First-principles data

Formula & Symmetry & Functional & Remark & Polycrystalline transverse sound velocity [km/s] & θD from elastic constants [K] \\
\hline
Sc4RuIr3 intermetallic & Im-3m & PET-OMAD-S (machine-learned potential) & - & 2.651 & 348.9 \\
TaNb3Ga2B2 & Cm & PET-OMat-S (machine-learned potential) & - & 3.259 & 433.6 \\
potassium sodium nitride (K2NaN9) & C2/m & PET-OMat-S (machine-learned potential) & - & 1.930 & 241.9 \\
BeZnTeSe & Pmc21 & PET-MAD-S 1.6 (machine-learned potential) & - & 2.590 & 302.6 \\
Ga2Ag2Mg2SeS5 & P1 & PBEsol & - & 2.106 & 251.9 \\
francium silver gold sulfide (Fr2Ag3Au3S4) & P-1 & PET-MAD-S 1.6 (machine-learned potential) & doubtful: it relaxed to a cell whose proportions differ from the given one's by over 8% & 0.930 & 98.14 \\
Y2Ag2TeSSe2 & Cm & MACE-MPA-0 (machine-learned potential) & - & 2.056 & 232.0 \\
ZnSiSbAs & I212121 & PET-MAD-S 1.6 (machine-learned potential) & - & 2.728 & 310.6 \\
scandium aluminum nitride (Sc5AlN6) & P2/m & r²SCAN & - & 6.181 & 914.7 \\
Cd5STeSe3 & P1 & PET-OMAD-S (machine-learned potential) & - & 1.617 & 177.6 \\
Sc6SnSiO2 & Fm-3m & MACE-MPA-0 (machine-learned potential) & - & 3.356 & 430.0 \\
lanthanum indium sulfide (LaInS3) & Pnma & PBEsol & - & 2.248 & 264.8 \\
Sr2Ga2Al2Te5S3 & P1 & PET-MAD-S 1.6 (machine-learned potential) & - & 1.931 & 205.5 \\
Zn2BeHgS2Se2 & P2 & MACE-MPA-0 (machine-learned potential) & - & 2.234 & 266.2 \\
lutetium niobium oxide (Lu3NbO7) & Cmcm & HSE06 & - & 2.961 & 423.0 \\
ZnMg3O2S2 & C2 & PBEsol & - & 3.022 & 401.8 \\
Zn2MgAsClI2 & Pm & PET-OMAD-S+D3(BJ) (machine-learned potential) & - & 1.658 & 182.9 \\
Pd3Pt5Ag intermetallic & Imm2 & EAM (force field) & - & 1.905 & 260.6 \\
In3Ga2Sb3Te3 & Pmm2 & PET-OMat-S (machine-learned potential) & - & 1.600 & 160.8 \\
AuK2BrCl3 & Amm2 & HSE06 & - & 1.357 & 141.9 \\
gadolinium rubidium potassium sulfide (Gd3RbK2S6) & C2/m & r²SCAN & - & 2.601 & 285.9 \\
indium aluminum phosphide (In4AlP5) & R3m & PBEsol & - & 2.799 & 320.7 \\
Ge2Zn3O5 & Cm & PBEsol & - & 1.823 & 256.0 \\
NaLi5 intermetallic & P-62m & PET-OMAD-S (machine-learned potential) & - & 2.334 & 275.2 \\
yttrium titanium boride (YTi3B8) & P6/mmm & r²SCAN & - & 6.987 & 1078 \\
Sr2SiGeO6 & P21 & PBEsol & - & 2.697 & 367.4 \\
Hg6S2TeSe3 & P1 & PBEsol & - & 1.350 & 148.4 \\
Cu2Rh2ScHfSi4 & C222 & PET-MAD-S 1.6 (machine-learned potential) & - & 2.832 & 386.3 \\
Sc3InBi2O4 & Amm2 & PBEsol & - & 1.995 & 256.5 \\
TaNb5Mo4Rh2 intermetallic & I4/mmm & PET-MAD-S 1.6 (machine-learned potential) & - & 2.716 & 355.5 \\
Ir3CoSb4TeSe3 & R3 & PBEsol & - & 2.801 & 342.0 \\
indium gallium silicide (InGa2Si) & Pmmm & PBEsol & - & 1.651 & 206.7 \\